Computed values

PBE run on YVFe11 [Imm2] finished: a = 4.678 Å, unit-cell edge length b = 8.400 Å, c = 8.469 Å
PBEsol run on FeCoNi [Imm2] finished: a = 2.445 Å, unit-cell edge length b = 3.515 Å, c = 7.457 Å, theoretical density = 8.991 g/cm^3, mean nearest-neighbour (NN) spacing = 2.445 Å, shortest Fe–neighbor distance in the first coordination shell = 2.445 Å
PBEsol run on NaAgB2H8 [P3m1] finished: a = 4.349 Å, c = 8.088 Å, theoretical density = 2.012 g/cm^3, mean nearest-neighbour (NN) spacing = 1.370 Å
PBE run on ZrMoN2 [P-3m1], biaxial ε∥ = +3%, (11-20) plane finished: a = 3.020 Å, c = 6.005 Å, theoretical density = 7.729 g/cm^3, mean nearest-neighbour (NN) spacing = 2.254 Å, shortest Mo–neighbor distance in the first coordination shell = 2.226 Å, longest Mo bond length in the first coordination shell = 2.238 Å